Task: estimate the rev-vdW-DF2 result for 4L MoS2 with the stacking sequence AbA-CaC-AcA-CaC (sites labeled bottom to top, uppercase for anions and lowercase for cations) (remark: not checked against measurements).
Answer: valence band maximum with respect to the top-surface vacuum level -5.556 eV and vacuum-aligned CBM (top-side vacuum reference) -4.578 eV

Q: What does HSE06 on r2SCAN+rVV10 geometries give for a 5-layer stack of WS2 in AbA BcB CbC BcB AbA stacking (sites lettered from the bottom, anions in capitals) (remark: not checked against measurements)?
A: The valence-band maximum (VBM) at Γ vs. vacuum above the slab is -5.490 eV, the fraction of the VBM probability density in layer 1 from the bottom is 5 %, the fraction of the VBM probability density in layer 2 from the bottom is 26 %, the fraction of the VBM probability density in layer 3 from the bottom is 38 %, the fraction of the VBM probability density in layer 4 from the bottom is 26 % and the fraction of the VBM probability density in layer 5 from the bottom is 5 %.

Q: What does r2SCAN+rVV10 give for a 5-layer stack of BN in Ab Ca Ab Bc Ca stacking (sites labeled bottom to top, uppercase for anions and lowercase for cations) (remark: not checked against measurements)?
A: The energy of the top of the valence band measured from the vacuum level on the upper side, at 0.95 of the distance from Γ to K is -5.770 eV, the fraction of the VBM probability density in layer 1 from the bottom is 14 %, the fraction of the VBM probability density in layer 2 from the bottom is 78 %, the fraction of the VBM probability density in layer 3 from the bottom is 7 %, the fraction of the VBM probability density in layer 4 from the bottom is 0.00 % and the fraction of the VBM probability density in layer 5 from the bottom is 0.00 %.

Q: What does HSE06 on r2SCAN+rVV10 geometries give for 5L WSe2 (AbA BcB AbA BaB AcA) (sites labeled bottom to top, uppercase for anions and lowercase for cations) (remark: not checked against measurements)?
A: The valence-band maximum (VBM) at Γ vs. vacuum above the slab is -5.271 eV, the fraction of the VBM probability density in layer 1 from the bottom is 7 %, the fraction of the VBM probability density in layer 2 from the bottom is 32 %, the fraction of the VBM probability density in layer 3 from the bottom is 35 %, the fraction of the VBM probability density in layer 4 from the bottom is 20 % and the fraction of the VBM probability density in layer 5 from the bottom is 5 %.